MgScNO [Pbcm, No. 57], at 3 GPa by r2SCAN meta-GGA => calculated smallest direct gap 1.946 eV
SiGe₅O₁₂ [Cm, No. 8], at 6 GPa by GW (G₀W₀@HSE06) => calculated band gap 7.2 eV
ScPt2Cd [P4/mmm] by r2SCAN meta-GGA => elastic constant C13 108.8 GPa, elastic constant C33 250.5 GPa, elastic constant C44 63.64 GPa, Poisson's ratio (Hill average) 0.352
SrGeF [R3̄m, No. 166] by r²SCAN+D3(BJ) (remark: doubtful: it includes the strain energy of another functional's geometry) => formation energy -2.4 eV per atom
TlCdCrI₆ [P312, No. 149] by HSE06 hybrid DFT => net magnetic moment 0.3 μB per atom
C₁₆H₁₂N₂O₈PtS₄ [P1̄, No. 2], at 8 GPa by r²SCAN+rVV10 => calculated band gap 1.1 eV
YFe₂ [Fd3̄m, No. 227] by PBEsol+SOC => density of states within about 0.2 eV of the Fermi level 0.944 states/eV per atom, largest spin moment on one atom 1.694 μB, largest orbital moment on one atom, in size 0.041 μB [experimental value: ordered moment = 1.77 μB (MgCu2 type, for Fe)]
ordered Mg₀.₅Zn₀.₅Te₀.₂₅S₀.₇₅ [Cm, No. 8] by r2SCAN meta-GGA => volume 23 Å³ per atom